{"compound": "the reaction Co(iPr-amd)* → Co* + iPr-amd* on Co/Si-terminated CoSi(100)", "system": "iPr-amd: N,N'-diisopropylacetamidinate", "method": "rev-vdW-DF2", "remark": "DFT didn't follow the whole path", "TS Co···N distance (bond cleavage) [Å]": 2.79, "modulus of the imaginary harmonic frequency of the transition structure on a rigid slab [cm-1]": 86, "net Bader charge of the adsorbate at the transition state [e]": -0.43, "zero-point energy correction to the forward activation energy [eV]": -0.04}